Formula, Symmetry, System, Functional, Result
orthorhombic Bi₂Se₃(100), "Pnma, #62", film 11.7 angstroms in thickness, optB86b-vdW, VBM depth below vacuum 5.53 eV
ordered Si₂.₂₅Ge₀.₇₅N₄, "P1, #1", "point defect V_N⁰ (site 8 of 16), calculated in a cell of 28 atoms", LDA, mean outward NN displacement Δr around the defect -0.094 angstrom; greatest distance moved by any host atom 0.275 angstrom
Ni3PdSiGe3, Pm, -, PBEsol, mean atomic volume 13.5 Å3/atom
Ga2Al3Sb4As, R3m, -, PET-MAD-S 1.6 (machine-learned potential), mean atomic volume 27.9 Å3/atom